First-principles data

barium tetrafluoridobromate(III) (space group I-4), V_Ba^0 (12-fold site), supercell size: 44 atoms by r²SCAN+rVV10 => total magnetization of the cell 2 μ_B, largest local spin magnetic moment μ_spin 0.101 μ_B
Au2HgSiSSe3 (space group Cm) by sX-LDA => theoretical energy gap 0.97 eV
CdHg2SeO6(100) surface (space group P-1), 11.9 Å thin film by r2SCAN => E_vac − E_VBM 7.18 eV
Ru2PtGa4 (space group I4/mmm), Cu_Pt, substitution level 1/4 by HSE06 (remark: doubtful: it includes the strain energy of another functional's geometry) => substitution energy E_sub 1.37 eV
Fe8Al2Si(001) surface (space group C2/m), 15.8 Å thin film by N12 => vacuum work function 4.00 eV
Ba2LuInSe5 (space group P21), V_In^0, 36-atom host supercell, chemical potentials taken from the elemental phases by N12 (remark: doubtful: it includes the strain energy of another functional's geometry) => E_f 3.08 eV
TiMnGaC (space group P-6m2), neutral Ti vacancy, 32-atom cell by r²SCAN+rVV10 => N(E) within ~0.4 eV of EF 0.492 states/eV per atom, DOS spin polarization near EF 9.27 %, total magnetization of the cell 16.86 μ_B, largest local spin magnetic moment μ_spin 2.529 μ_B
Mg2NbRh4In (space group P4/mmm), V_Nb^0, supercell size: 32 atoms by PBEsol => N(E) within ~0.4 eV of EF 0.341 states/eV per atom
Ba3Si2GeO9 (space group R-3m) by PBEsol => volume 12.0 Å3/atom
chalcopyrite copper thiogallate by GW (G0W0 from PBE) => theoretical width of the largest electronic gap close to EF 1.683 eV, theoretical energy gap between occupied and unoccupied states 1.683 eV [experiment: band gap 2.43 eV (chalcopyrite, direct)]
Sc3Ru2In3 (space group P31m) by r2SCAN => N(E) within ~0.4 eV of EF 0.678 states/eV per atom
ordered Mo0.5W2.5Al4 (space group Cmmm) by PBEsol (remark: doubtful: the cell and its end members may not have kept one structure) => energy of mixing ΔE_mix (reference states: W3Al4 and Mo3Al4, both in space group I4/mmm) -5.021 meV/atom